1. monoclinic Tl$_{4}$Nb$_{2}$S$_{11}$ (001) surface (C2, No. 5): r2SCAN meta-GGA specific surface energy 0.12 J m-2
2. hexagonal Y$_{5}$TaN$_{6}$ (P6$_{3}$/mmc, No. 194): r2SCAN meta-GGA atomic volume 13.7 Å3/atom
3. tetragonal CaNiSi (P4/nmm, No. 129): r2SCAN, with faces that a learned potential relaxed and DFT didn't 5 nm particle formation energy from slabs optimized with a machine learning potential rather than DFT -0.429 eV atom⁻¹
4. triclinic Sr$_{16}$Hf$_{15}$TeO$_{48}$ (P1, No. 1), compare: mixture: DFT-LDA V$_{LDA}$ 13.17 Å3/atom, energy of formation ΔE$_{f}$ (DFT-LDA) -3.605 eV atom⁻¹
5. orthorhombic Y$_{2}$BiO$_{2}$ (Cmce, No. 64): r2SCAN meta-GGA formation energy -2.94 eV atom⁻¹
6. tetragonal Tl$_{6}$La$_{4}$TiTa$_{4}$O$_{21}$ (P4/m, No. 83): r2SCAN meta-GGA atomic volume 18.8 Å3/atom
7. trigonal Sc$_{2}$TaS$_{6}$ (P-31m, No. 162): r2SCAN+D4 bulk modulus K 39 GPa
8. 2H-strontium nickelate: r2SCAN meta-GGA D$_{calc}$ 5.44 g/cm^3, energy relative to the most stable decomposition products 17 meV per atom, atomisation energy per atom 4.93 eV atom⁻¹
9. rhombohedral Na$_{2}$NiIrO$_{6}$ (R3, No. 146): r2SCAN+U bulk modulus K 94 GPa
10. RbPtGa6 (P4/mmm): r2SCAN meta-GGA D$_{calc}$ 7.12 g/cm^3, energy relative to the most stable decomposition products 32 meV per atom, atomisation energy per atom 3.26 eV atom⁻¹, total density of states (TDOS) at E$_{F}$ 0.30 per eV per atom
11. HfGeO4 (I41/a): r2SCAN+rVV10 conduction-band density of states effective mass 2.54 m₀, DOS effective mass m$_{d}$* for holes 10.10 m₀, smallest splitting between the lowest and next conduction bands near the conduction band minimum 0.62 eV, electron effective mass in the lightest direction 0.68 m₀, heaviest principal electron mass 2.20 m₀, splitting between the spin-up and spin-down conduction band minima 0.00 eV
12. hexagonal Fe$_{9}$GaGe$_{2}$ (10-10) surface (P6$_{3}$/mmc, No. 194): RPBE RPBE ΔE$_{ads}$(*C) 1.85 eV, RPBE ΔE$_{ads}$(*O) -0.10 eV, RPBE adsorption energy difference E$_{ads}$(C) − E$_{ads}$(O) 1.94 eV
13. rhombohedral Rb$_{3}$YTeO$_{6}$ (R-3c, No. 167): DFT (PBEsol) elastic shear modulus 26 GPa, elastic modulus 67 GPa
14. orthorhombic VCoNi$_{2}$ (Cmcm, No. 63): r2SCAN meta-GGA net magnetic moment μ 0.00 μB/atom
15. trigonal Pt$_{4}$Te$_{7}$ (0001) surface (P3m1, No. 156), slab: large: the study of adsorption in BEEF-vdW (on RPBE's structures) BEEF-vdW uncertainty in the adsorption energy of OH 0.26 eV, BEEF-vdW uncertainty in the adsorption energy of OOH 0.37 eV, BEEF-vdW ensemble uncertainty in the adsorption energy difference between OH and OOH 0.18 eV
16. orthorhombic PaGe$_{2}$ (Cmcm, No. 63): r2SCAN meta-GGA formation energy -0.45 eV atom⁻¹
17. trigonal Ni$_{3}$In$_{2}$Sb (0001) surface (P-3m1, No. 164): the study of adsorption in HSE06+D4 (starting from r2SCAN's structures) adsorption energy ΔE_H calculated with HSE06+D4 -0.65 eV, adsorption energy ΔE_S calculated with HSE06+D4 -1.43 eV, ΔE_H* − ΔE_S* at the HSE06-D4 level 0.77 eV
18. KIr2O3(OH) (R-3m): r2SCAN meta-GGA net magnetic moment μ 0.00 μB/atom
19. rhombohedral Cd$_{2}$TeSe (R3m, No. 160): r2SCAN meta-GGA bulk modulus K 45 GPa
20. monoclinic Cs$_{4}$Na$_{3}$CaSbTe$_{3}$ (P2$_{1}$/m, No. 11): G₀W₀@r2SCAN bandgap calculated with G0W0 3.01 eV
21. triclinic Cs$_{8}$Zn$_{11}$GeS$_{16}$ (P1, No. 1): r2SCAN meta-GGA (remark: or more) largest principal effective mass of holes 50 m₀
22. orthorhombic dysprosium aluminate, ion: H, by: interstitial, directions: 3: a search for hops corrected in HSE06 (with a learned potential, which alone relaxed some or all structures) 3D migration barrier of interstitial H (HSE06) 0.66 eV
23. tetragonal CdZn$_{4}$Se$_{5}$ (I-4, No. 82): r2SCAN meta-GGA atomic volume 23.8 Å3/atom
24. CrB-type nickel monoboride (010) surface, slab: large: r2SCAN meta-GGA DFT-r2SCAN adsorption energy of atomic hydrogen -0.06 eV, DFT-r2SCAN adsorption energy of atomic sulfur -0.96 eV, E$_{ads}$(H) − E$_{ads}$(S) (r2SCAN) 0.90 eV